Simulation summary

* Y6AlBi2 (P-62m): r2SCAN+rVV10 d ln M/d ln V 0.12, hydrostatic bulk modulus 59.6 GPa
* BaMg₆Cd₂ (P4/mmm): r²SCAN Cd–Cd nearest-neighbor distance 2.89 Å, minimum magnesium–cadmium bond distance d_min 2.92 Å, Mg–Mg nearest-neighbor distance 3.11 Å, minimum barium–cadmium bond distance d_min 3.72 Å
* HfRuGa₅ (P4/mmm): r²SCAN ω_p 5.46 eV, r.m.s. Fermi speed 7.21 ×10⁵ m/s, interconnect figure of merit ρλ 12.4 ×10⁻¹⁶ Ω m², lowest free-carrier plasma energy 4.71 eV, highest plasma frequency ω_p in any direction 5.80 eV, ρλ product along the best axis 10.9 ×10⁻¹⁶ Ω m²
* Sr₂Ag₃AuIn₄ (P4̄m2): r²SCAN Sr 4d projected DOS at the Fermi level (states/eV per Sr atom) 0.53, Ag 4d projected DOS at the Fermi level (states/eV per Ag atom) 0.056, Au 5d projected DOS at the Fermi level (states/eV per Au atom) 0.091, In 5s projected DOS at the Fermi level (states/eV per In atom) 0.050, In 5p projected DOS at the Fermi level (states/eV per In atom) 0.62